Au [Fm-3m], free-standing 1.17 nm thick (110) film, 8 atomic layers, 300 K, current along [1-10] by PBEsol + non-self-consistent spin-orbit coupling on rescaled r2SCAN geometries (remark: not checked against measurements) -> (σ/τ)/(σ/τ)_bulk at equal constant τ 0.994